Calculated properties

Q: What does RPBE//r2SCAN+rVV10 give for the etch step *WO + *F → WOF(g) (the W is an adatom, and takes F from the terrace) on W(110) with 3.5 F/nm² on the terrace (surface area of 1.13 nm² per cell) (remark: not checked against measurements; a higher saddle may lie on the way; the open-shell product is less sure; the saddle may be that of another motion)?
A: The overall barrier including desorption (largest rise from any state to a later one) is 5.06 eV.

Q: What does rev-vdW-DF2//r2SCAN+rVV10 give for the etch step *PtCl2 + *Cl → PtCl3(g) (the Pt is an adatom, and takes Cl from the terrace) on Pt(111) with 5.6 Cl per nm² on its terrace (1.07 nm² cell) (remark: not checked against measurements; its electronic state is in doubt; the open-shell product is less sure)?
A: The overall barrier including desorption (largest rise from any state to a later one) is 3.57 eV.

Task: estimate the ωB97M-V//r2SCAN+rVV10 result for the reaction N-H* + HfCp(NMe2)3 → N-Hf(C5H5)(NMe2)2* + HNMe2 (first ligand exchange) on β-Si3N4(0001) substrate with reactive-site densities of 6.0 NH2/nm² and 6.0 NH/nm² (A = 1.50 nm² per surface cell) (remark: r2SCAN+rVV10 missed its lab check on barriers; includes a rearrangement after desorption).
Answer: overall energy barrier including desorption (largest rise from any state to a later one) 1.19 eV

Task: estimate the RPBE on rescaled rev-vdW-DF2 geometries result for H out-diffusion at the stepped Ir(211) surface (1.4 H atoms/nm², from the lowest-energy site at a depth of 2.15–4.3 Å to the lowest-energy site within 2.15 Å below the surface).
Answer: Ea (overall, without ZPE) 0.34 eV

Task: estimate the RPBE//r2SCAN+rVV10 result for the reaction O-H* + Ru(EtCp)(dmpd) → O-Ru(EtCp)* + Hdmpd (first ligand exchange; dmpd = 2,4-dimethylpentadienyl) on hydroxylated α-Al2O3(0001) with 15.3 bridging OH/nm² (A = 1.37 nm² per surface cell) (remark: r2SCAN+rVV10 missed its lab check on barriers; a higher saddle may lie on the way; a lower path may exist; includes a rearrangement after desorption; the saddle covers only part of the step).
Answer: overall energy barrier including desorption (largest rise from any state to a later one) 3.75 eV

Q: What does r2SCAN+rVV10 on rescaled rev-vdW-DF2 geometries give for H migration toward the Ni/Si-terminated (010) face of NiSi from just beneath it (axes b < a < c, 1.7 H atoms/nm², from its most stable site 2.15 to 4.3 Å deep to that up to 2.15 Å deep) (remark: not checked against measurements)?
A: The Ea (overall, without ZPE) is 0.18 eV.

Task: estimate the RPBE//r2SCAN+rVV10 result for the etch step *Ru + *O → RuO(g) (the Ru is an adatom, and takes O from the terrace) on Ru(0001) with 1.0 O/nm² on the terrace (surface area of 1.01 nm² per cell) (remark: not checked against measurements; its electronic state is in doubt; the open-shell product is less sure).
Answer: overall barrier including desorption (largest rise from any state to a later one) 4.25 eV

Q: What does RPBE//r2SCAN+rVV10 give for the ligand transfer F* + SiCl4 → Cl* + SiFCl3, which hands Cl to the added Al atom (originally bonded to 5 F) on α-AlF3(01-12) with one added AlF3 unit (1.92 nm² cell) (remark: r2SCAN+rVV10 missed its lab check on barriers; a higher saddle may lie on the way; the barrier may be largely the molecule's release from another site; the product has a lower form)?
A: The overall barrier including desorption (largest rise from any state to a later one) is 1.78 eV.

Q: What does HSE06-D3(BJ)//r2SCAN+rVV10 give for the reaction N-H* + ZrCp(NMe2)3 → N-Zr(C5H5)(NMe2)2* + HNMe2 (first ligand exchange) on AlN(10-10) passivated with NH2 on Al and H on N, one on each top-layer atom (A = 0.93 nm² per surface cell) (remark: r2SCAN+rVV10 missed its lab check on barriers; includes a rearrangement after desorption)?
A: The overall energy barrier including desorption (largest rise from any state to a later one) is 0.96 eV.

Q: What does r2SCAN+rVV10 on rescaled rev-vdW-DF2 geometries give for boron outdiffusion at the rhodium (111) surface (1.8 B atoms/nm², from the lowest-energy site at a depth of 2.15–4.3 Å to the lowest-energy site within 2.15 Å below the surface) (remark: not checked against measurements; the slab may have a lower magnetic state)?
A: The Ea (overall, without ZPE) is 2.67 eV.

Task: estimate the rev-vdW-DF2//r2SCAN+rVV10 result for the reaction O-H* + HfCp(NMe2)3 → O-Hf(C5H5)(NMe2)2* + HNMe2 (first ligand exchange) on hydroxylated m-HfO2(-111) with 2.3 terminal and 2.3 bridging OH groups per nm² (A = 1.31 nm² per surface cell) (remark: r2SCAN+rVV10 missed its lab check on barriers; a barrierless path may exist; a higher saddle may lie on the way; a lower path may exist; includes a rearrangement after desorption).
Answer: overall energy barrier including desorption (largest rise from any state to a later one) 0.03 eV

Task: estimate the rev-vdW-DF2//r2SCAN+rVV10 result for the reaction Ge-O-H* + Hf(NMe2)4 → Ge-O-Hf(NMe2)3* + HNMe2 (next cycle's ligand exchange; following O-H* + GeCl4 → O-GeCl3* + HCl and then O-GeCl3* + H2O → O-GeCl2(OH)* + HCl and then O-GeCl2(OH)* + H2O → O-GeCl(OH)2* + HCl and then O-GeCl(OH)2* + H2O → O-Ge(OH)3* + HCl; the grafted Ge is bonded to one O of the surface) on α-cristobalite SiO2(101) surface with a single-silanol density of 4.9 nm⁻² (A = 1.63 nm² per surface cell) (remark: r2SCAN+rVV10 missed its lab check on barriers; a barrierless path may exist; a lower path may exist; includes a rearrangement after desorption).
Answer: overall energy barrier including desorption (largest rise from any state to a later one) 0.26 eV